DFT results

HSE06 (partly with r²SCAN force constants) + T-matrix and Boltzmann transport predicts that Ni on C's site in 3C-SiC in F-43m (neutral, 1e20 defects/cm³) (remark: the same calculation in r2SCAN missed its lab check; may not be converged in the phonon mesh; from a small supercell, whose images affect the defect strongly) has a lattice thermal conductivity at 300 K (with only the defect's mass change) of 277 W/(m K) and a lattice thermal conductivity at 300 K (with only the defect's force-constant change) of 149 W/(m K).